DFT results

Within PBEsol, a 4-atom In cluster on graphene (unreacted with the surface) (remark: the same calculation in r2SCAN+rVV10 missed its lab check) is found to have an energy of the heaped or upright form less the flat-lying form of 0.40 eV.

the gas-phase reaction CoCp(CO)(PEt3) → CoCp(CO) + PEt3 was studied in a collision-limit estimate on ωB97M-V//PBE0-D3(BJ) (remark: not checked against measurements; unsure, as CCSD(T) disagrees), where its maximum possible log10 k∞ at 200 °C, k∞ in s⁻¹ equals 6.1, its maximum possible log10 k∞ at 300 °C, k∞ in s⁻¹ equals 8.7 and its maximum possible log10 k∞ at 400 °C, k∞ in s⁻¹ equals 10.5.

Within HSE06 on r2SCAN+rVV10 geometries, vacancy-compensated Zn-doped zinc-blende AlN (18.8% of cation sites substituted, 6.25% of N sites vacant) (stress-free, one quasi-random Al39Zn9N45 cell) (remark: not checked against measurements) is found to have an energy relative to the wurtzite-type (B4) structure of 89.4 meV per formula unit.

a shorted capacitor of wurtzite Al0.67Sc0.33N (0001) between Pt(111) electrodes (8 cation planes thick, ordered alloy with zigzag chains of the rarer cation, fcc Pt strained to fit the film, abrupt single-domain model, with 1/3 N removed and 1/3 O added for each outermost cation at its top interface, polarized away from the top interface) was studied in PBEsol with a finer k-mesh on r2SCAN+rVV10 geometries (remark: the same calculation in HSE06 missed its lab check), where its electron Schottky barrier height with polarization pointing away from the interface equals 1.69 eV, its electron injection barrier at the electrode to which the polarization points equals 1.87 eV, its Schottky barrier for holes Φ_Bp (P away from the contact) equals 1.17 eV and its p-type Schottky barrier with polarisation pointing towards the interface equals 1.00 eV.

the gas-phase dissociative ionization e⁻ + MeOH → CH2OH + H⁺ + 2 e⁻ (parent molecule: methanol) was studied in r2SCAN-D4//ωB97X-D3(BJ), where its 0 K thermochemical threshold energy equals 17.46 eV.

tetragonal Ca1 Ni2 Si2 (space group #139) was studied in r2SCAN (remark: not checked against measurements), where its square of the intraband plasma energy along the a axis equals 30.5 eV² and its squared Drude plasma frequency (ħω_p)² along c equals 29.8 eV².

the CH2CCHC/Ru(10-11) adsorption system was studied in r2SCAN+rVV10//rev-vdW-DF2 (remark: the same calculation in rev-vdW-DF2 missed its lab check), where its formation energy referenced to gas-phase CH4 and H2 equals 3.34 eV.

Within PBE0-D3(BJ)//ωB97X-D3(BJ), the gas-phase ion-pair formation e⁻ + SiF3(OPh) → SiF2(OPh)⁺ + F⁻ + e⁻ (remark: not checked against measurements) is found to have a 0 K thermochemical threshold energy of 11.48 eV.